First-principles data

| formula | space group | functional | result |
|---|---|---|---|
| Nb3W2Mo2 | P-1 | r²SCAN | absorptive part of the interband relative permittivity at 0.5 eV 71; absorptive part of the interband relative permittivity at 0.75 eV 43; absorptive part of the interband relative permittivity at 1 eV 34; absorptive part of the interband relative permittivity at 1.25 eV 32; absorptive part of the interband relative permittivity at 1.5 eV 30; absorptive part of the interband relative permittivity at 2 eV 24 |
| YPt2ZnGa | #119 | r²SCAN | absorptive part of the interband relative permittivity at 0.5 eV 60; absorptive part of the interband relative permittivity at 0.75 eV 52; absorptive part of the interband relative permittivity at 1 eV 39; absorptive part of the interband relative permittivity at 1.25 eV 28; absorptive part of the interband relative permittivity at 1.5 eV 17; absorptive part of the interband relative permittivity at 2 eV 11 |
| Ta6MoOs | I4/mmm | r²SCAN | absorptive part of the interband relative permittivity at 3 eV 20; absorptive part of the interband relative permittivity at 5 eV 13 |
| ZnIn4 | I4/m | r²SCAN | absorptive part of the interband relative permittivity at 0.5 eV 91; absorptive part of the interband relative permittivity at 0.75 eV 39; absorptive part of the interband relative permittivity at 1 eV 31; absorptive part of the interband relative permittivity at 1.25 eV 41; absorptive part of the interband relative permittivity at 1.5 eV 32; absorptive part of the interband relative permittivity at 2 eV 12 |